Compound & System & Theory & Remark & Work function [eV] \\
\hline
BiTaSe4 & sheet, +1% uniaxial strain in its plane, at right angles to a shortest lattice vector & optB88-vdW & - & 5.73 \\
Ti$_{2}$HfSe$_{6}$ & free-standing 2D crystal, -1.2% uniaxial strain in its plane, at right angles to a shortest lattice vector & PBE & - & 5.22 \\
CuO (copper monoxide) & free-standing 2D crystal & WC & - & 5.26 \\
TiTe$_{2}$ (titanium(IV) telluride) & free-standing 2D crystal & MS2 & doubtful & 4.91 \\